{"formula": "OH-terminated amorphous SiO2 (4.1 OH nm⁻²)", "case": "reaction O-H* + Ru(EtCp)2 → O-Ru(EtCp)* + EtCpH (Ru(EtCp)2 = bis(ethylcyclopentadienyl)ruthenium) at a full inhibitor layer of butyltrihydroxysilane (bound by Si(nBu)(OH)3 + H* → SiC4H11O2* + H2O; 2.8 per nm²), supercell area of 1.45 nm²", "xc": "rev-vdW-DF2//r²SCAN+rVV10", "remark": "not checked against measurements; from a constrained structure, not a true saddle; one patch of a glass that a learned potential made; the slab has a lower form", "transition-state energy relative to the separated reactants [eV]": 2.32, "activation energy Ea referenced to the adsorbed state [eV]": 3.09}
{"formula": "MgSiO3 in the amorphous state", "case": "reaction Si-O + NH3 → Si-NH2 + H-O of one molecule with one Si-O bond, lowest among the bonds of this kind examined", "xc": "PBE0-D3(BJ) on r²SCAN+rVV10 geometries", "remark": "barely checked against measurements; a learned potential made the glass; probably about 0.2 eV too low, to judge by coupled cluster on molecules; the search is unsure in glasses with a metal; the attacked bond doesn't fully break; a higher saddle may lie on the way", "ETS (vs. free gas + empty glass) [eV]": 0.23}
{"formula": "a-Si3N4 with 4.3 NH2/nm² and 4.3 NH/nm²", "case": "reaction [C6H5S]* + HfCl4 → Cl* + [C6H5S]HfCl3 at a full inhibitor layer of benzenethiol (bound by PhSH + NH2* → C6H5S* + NH3; 3.4 per nm²), less one molecule per cell,, supercell area of 1.16 nm²", "xc": "HSE06-D3(BJ)//r²SCAN+rVV10", "remark": "not checked against measurements; an unconfirmed saddle; its edge-sharing tetrahedra may be unusually reactive; one patch of a glass that a learned potential made; the slab has a lower form", "transition-state energy relative to the separated reactants [eV]": 0.39, "activation energy Ea referenced to the adsorbed state [eV]": 1.94}
{"formula": "OH-terminated amorphous Al2O3 (7.2 OH nm⁻²)", "case": "reaction [C6H5N]H* + AlMe2(OiPr) → [C6H5N]AlMe(OiPr)* + CH4 (AlMe2(OiPr) = isopropoxodimethylaluminium) at a full inhibitor layer of aniline (bound by aniline + OH* → C6H6N* + H2O; 4.5 per nm²), less one molecule per cell,, supercell area of 1.11 nm²", "xc": "optB88-vdW//r²SCAN+rVV10", "remark": "not checked against measurements; one patch of a glass that a learned potential made; the slab has a lower form", "transition-state energy relative to the separated reactants [eV]": -0.14, "activation energy Ea referenced to the adsorbed state [eV]": 0.99, "final-state energy with products adsorbed, relative to reactants at infinite separation [eV]": -1.44, "reaction energy between isolated reactants and isolated products [eV]": -1.41}
{"formula": "W (110), bare", "case": "reaction Ta(NMe2)5 → Ta(NMe2)4* + NMe2* (Ta(NMe2)5 = pentakis(dimethylamido)tantalum) at a full inhibitor layer of acetylacetone (enol) (bound by Hacac → C5H7O2* + ½ H2; 2.7 per nm²), less one molecule per cell,, supercell area of 1.48 nm²", "xc": "r²SCAN+rVV10", "remark": "not checked against measurements", "transition-state energy relative to the separated reactants [eV]": 0.30, "activation energy Ea referenced to the adsorbed state [eV]": 1.41, "ΔETS, inhibited minus uninhibited surface, each at its best site [eV]": 2.85}
{"formula": "m-ZrO2(-111) hydroxylated with 4.5 bridging OH nm⁻²", "case": "reaction O-H* + Ru(EtCp)2 → O-Ru(EtCp)* + EtCpH (Ru(EtCp)2 = bis(ethylcyclopentadienyl)ruthenium) at a full inhibitor layer of butanal (bound by butanal + H* → C4H9O*; 3.0 per nm²), less one molecule per cell,, supercell area of 1.33 nm²", "xc": "rev-vdW-DF2//r²SCAN+rVV10", "remark": "not checked against measurements; an unconfirmed saddle", "transition-state energy relative to the separated reactants [eV]": 1.41, "activation energy Ea referenced to the adsorbed state [eV]": 2.35, "ΔETS, inhibited minus uninhibited surface, each at its best site [eV]": 0.52}
{"formula": "OH-terminated amorphous HfO2 (6.7 OH nm⁻²)", "case": "reaction [C6H6N]* + HfCp2Cl2 → Cl* + [C6H6N]Hf(C5H5)2Cl (HfCp2Cl2 = dichlorobis(cyclopentadienyl)hafnium) at a full inhibitor layer of aniline (bound by aniline + OH* → C6H6N* + H2O; 4.2 per nm²), less one molecule per cell,, supercell area of 1.19 nm²", "xc": "optB88-vdW//r²SCAN+rVV10", "remark": "not checked against measurements; from a constrained structure, not a true saddle; one patch of a glass that a learned potential made", "transition-state energy relative to the separated reactants [eV]": 0.92, "activation energy Ea referenced to the adsorbed state [eV]": 2.03}
{"formula": "amorphous InGaZnO4 with 6.9 OH per nm²", "case": "reaction O-H* + Si(OEt)4 → O-Si(OEt)3* + EtOH (first ligand exchange), 1.16 nm² cell", "xc": "r²SCAN+rVV10", "remark": "this method missed its lab check on barriers; one patch of a glass that a learned potential made", "transition-state energy relative to the separated reactants [eV]": -0.62, "reverse barrier from the adsorbed products [eV]": 1.21, "overall energy barrier including desorption (largest rise from any state to a later one) [eV]": 0.72}
{"formula": "OH-terminated amorphous Ta2O5 (4.7 OH nm⁻²)", "case": "reaction O-H* + Ru(tmm)(CO)3 → O-Ru(CO)3(tmm·H)* (Ru(tmm)(CO)3 = tricarbonyl(trimethylenemethane)ruthenium) at a full inhibitor layer of butanethiol (bound by BuSH + OH* → C4H9S* + H2O; 3.1 per nm²), supercell area of 1.27 nm²", "xc": "r²SCAN+rVV10", "remark": "not checked against measurements; one patch of a glass that a learned potential made; the slab has a lower form", "transition-state energy relative to the separated reactants [eV]": 0.95, "activation energy Ea referenced to the adsorbed state [eV]": 1.64, "ΔETS, inhibited minus uninhibited surface, each at its best site [eV]": 0.69, "final-state energy with products adsorbed, relative to reactants at infinite separation [eV]": -0.59}
{"formula": "Cu (111), bare", "case": "reaction Hf(NMe2)4 → Hf(NMe2)3* + NMe2* (Hf(NMe2)4 = tetrakis(dimethylamido)hafnium) at a full inhibitor layer of pyrrole (bound by pyrrole → C4H4N* + ½ H2; 4.0 per nm²), supercell area of 1.48 nm²", "xc": "rev-vdW-DF2//r²SCAN+rVV10", "remark": "not checked against measurements; the inhibitors move aside, over an unknown barrier", "transition-state energy relative to the separated reactants [eV]": 0.21, "activation energy Ea referenced to the adsorbed state [eV]": 0.95, "final-state energy with products adsorbed, relative to reactants at infinite separation [eV]": -0.63}
{"formula": "bare (100) face of TiN", "case": "reaction C4H9S* + H2 → BuSH + H* at a full inhibitor layer of butanethiol (bound by BuSH → C4H9S* + ½ H2; 5.6 per nm²), supercell area of 1.78 nm²", "xc": "RPBE//r²SCAN+rVV10", "remark": "r2SCAN+rVV10 missed its lab check on layers' densities and losses; a higher saddle may lie on the way; an unconfirmed saddle", "transition-state energy relative to the separated reactants [eV]": 1.28, "maximum activation energy from any minimum along the reaction path [eV]": 0.19}
{"formula": "bare Ru(0001)", "case": "reaction Ru(dmpd)2 → C14H21Ru* + H* (by C-H scission; Ru(dmpd)2 = bis(2,4-dimethylpentadienyl)ruthenium) at a full inhibitor layer of acetic acid (bound by AcOH → C2H3O2* + ½ H2; 7.6 per nm²), less one molecule per cell,, 1.57 nm² cell", "xc": "optB88-vdW//r²SCAN+rVV10", "remark": "not checked against measurements", "transition-state energy relative to the separated reactants [eV]": 1.44, "activation energy Ea referenced to the adsorbed state [eV]": 2.19, "ΔETS, inhibited minus uninhibited surface, each at its best site [eV]": 4.04}
{"formula": "Mo (110), bare", "case": "reaction MoO2Cl2 → MoO2Cl2* (between the inhibitors) at a full inhibitor layer of ethanethiol (bound by EtSH → C2H5S* + ½ H2; 5.9 per nm²), less one molecule per cell,, supercell area of 1.54 nm²", "xc": "optB88-vdW//r²SCAN+rVV10", "remark": "not checked against measurements; the top may be a constrained point on the way into the layer", "transition-state energy relative to the separated reactants [eV]": -1.08}
{"formula": "hydrogenated amorphous SiC with 42 atomic percent hydrogen (simulated as Si40C44H60)", "case": "reaction Si-CH3 + H2O → Si-OH + CH4 of one molecule with one Si-CH3 bond, average of 3 typical bonds", "xc": "rev-vdW-DF2 on r²SCAN+rVV10 geometries", "remark": "barely checked against measurements; the glass is a bond-switching model; probably about 0.2 eV too low, to judge by coupled cluster on molecules", "ETS (vs. free gas + empty glass) [eV]": 2.17, "activation barrier ΔE‡ referenced to the molecule's most stable precursor state at the bond [eV]": 2.30}
{"formula": "a-SiOC (9 at.% C, H-free, Si42C10O64 supercell)", "case": "reaction Si-O + HCl → Si-Cl + H-O of one molecule with one Si-O bond, single site chosen for a low-energy transition state: bond length 1.65 Å, Si under attack with 3 O and 1 C neighbors, departing O with 2 Si neighbors and a bond angle of 92°", "xc": "rev-vdW-DF2 on r²SCAN+rVV10 geometries", "remark": "barely checked against measurements; the glass is a bond-switching model; probably about 0.2 eV too low, to judge by coupled cluster on molecules; the highest of 2 saddles", "ETS (vs. free gas + empty glass) [eV]": 0.11, "activation barrier ΔE‡ referenced to the molecule's most stable precursor state at the bond [eV]": 0.62}
{"formula": "OH-terminated a-WO3 (4.1 OH/nm²) as a model for tungsten native oxide", "case": "reaction [C4H9S]* + MoCl5 → Cl* + [C4H9S]MoCl4 at a full inhibitor layer of butanethiol (bound by BuSH + OH* → C4H9S* + H2O; 4.1 per nm²), less one molecule per cell,, supercell area of 1.46 nm²", "xc": "HSE06-D3(BJ)//r²SCAN+rVV10", "remark": "not checked against measurements; from a constrained structure, not a true saddle; one patch of a glass that a learned potential made", "transition-state energy relative to the separated reactants [eV]": -0.35, "activation energy Ea referenced to the adsorbed state [eV]": 1.18}